Calculated properties

Calculations on adsorbed layer of O atoms on W(110) (periodic surface cell of 1.14 square nanometres) with rev-vdW-DF2 yield a mean formation energy per adsorbate (0.9 per nm², against O2(g)) of -4.29 eV, a mean formation energy per adsorbate (2.6 per nm², against O2(g)) of -4.34 eV, a mean formation energy per adsorbate (5.3 per nm², against O2(g)) of -4.35 eV, a mean formation energy per adsorbate (7.9 per nm², against O2(g)) of -4.29 eV, a mean formation energy per adsorbate (10.5 per nm², against O2(g)) of -4.23 eV and a mean formation energy per adsorbate (14.1 per nm², against O2(g)) of -4.08 eV.
With B2GP-PLYP-D3(BJ)//ωB97X-D3(BJ), we obtain for the electron-impact fragmentation of SiO2 gas into the cation SiO⁺ and the atomic anion O⁻ (remark: not checked against measurements) a thermochemical threshold energy at 0 K of 14.60 eV.
Calculations on SrAu5 (P6/mmm) with r2SCAN (remark: not checked against measurements) yield an electron-phonon coupling constant λ of 0.496, a transport electron-phonon coupling constant λ_tr (along a) of 0.534, a transport electron-phonon coupling constant λ_tr (along c) of 0.468 and a logarithmic average phonon energy ω_log of 5.95 meV.
Calculations on a single Ru adatom on Si0.5Ge0.5(100)-(2×1), with one H on each dimer atom (including reactions with the surface) with PBEsol (remark: the same calculation in r2SCAN+rVV10 missed its lab check; an atom lies within the surface; it reacts with the surface, and a lower structure may well be missing) yield a binding energy against the free atom (positive if bound) of 5.32 eV.
Calculations on the gas-phase ion-pair formation e⁻ + TeMe(NHMe) → TeMe⁻ + NHMe⁺ (rearranged) + e⁻ with CCSD(T)//ωB97X-D3(BJ) (remark: not checked against measurements) yield a thermochemical threshold energy at 0 K of 6.26 eV.
With r2SCAN+rVV10, we obtain for SiF4 adsorbed on bare α-quartz SiO2(0001), closed by siloxane bridges (coverage 0.70 per nm², intact) (remark: not checked against measurements) an adsorption energy (negative if bound) of -0.28 eV.
Calculations on Rh(211) slab with a SiF adsorbate layer (periodic surface cell of 1.07 square nanometres) with rev-vdW-DF2 (remark: the surface itself rearranges) yield a work function (12.2 per nm²) of 6.56 eV and a mean Bader charge per adsorbate (12.2 per nm²) of 0.68 e.
With PBEsol on r2SCAN+rVV10 geometries, we obtain for KTaO3 (perovskite) ((001)-oriented film under -2% biaxial strain, space group P4mm, pseudocubic setting with a ≤ b) (remark: this method missed its lab check) an optical permittivity along a of 5.29, an optical permittivity along b of 5.29 and an optical permittivity along c of 4.91.
With r2SCAN, we obtain for Zr on Al's site next to interstitial H in α-Al2O3 (R-3c) (charge 0, atom: O with 3 Al at 1.85 to 1.95 Å and 1 Zr at 2.02 Å, 2.0 Å from the defect) a Bader charge of O (ground state) of -1.56 e and a change in the Bader charge of O (from the perfect crystal) of 0.11 e.
With RPBE//rev-vdW-DF2, we obtain for AlH(CH3)I/Al3Sc(111) with mixed Al/Sc termination (remark: the same calculation in rev-vdW-DF2 missed its lab check on binding energies; some starts fell apart, so it may be short-lived) a harmonic free energy of adsorption at 10 Pa (200 °C) of 0.22 eV, a harmonic free energy of adsorption at 10 Pa (300 °C) of 0.49 eV and a harmonic free energy of adsorption at 10 Pa (400 °C) of 0.75 eV.
With r2SCAN ΔSCF, we obtain for amorphous In-Ga-Zn oxide (In:Ga:Zn = 4:2:3) (defect-free) (remark: such values missed their lab check; a learned potential made the glass) a change in the mean binding-energy difference O 1s less In 3d (relative to crystalline In2O3, highest of 6 quenched samples) of 0.15 eV, a scatter (1σ) of the change in the mean binding-energy difference O 1s less In 3d (over 6 quenched samples) of 0.06 eV, a change in the mean binding-energy difference O 1s less Zn 2p (relative to crystalline ZnO, mean over 6 quenched samples) of -0.31 eV, a change in the mean binding-energy difference O 1s less Zn 2p (relative to crystalline ZnO, lowest of 6 quenched samples) of -0.39 eV, a change in the mean binding-energy difference O 1s less Zn 2p (relative to crystalline ZnO, highest of 6 quenched samples) of -0.24 eV and a scatter (1σ) of the change in the mean binding-energy difference O 1s less Zn 2p (over 6 quenched samples) of 0.06 eV.
Calculations on the gas-phase dissociative electron attachment e⁻ + InMe2Ph → InMe2 + Ph⁻ with B2GP-PLYP-D3(BJ)//ωB97X-D3(BJ) (remark: not checked against measurements) yield a thermochemical threshold energy at 0 K of 2.19 eV.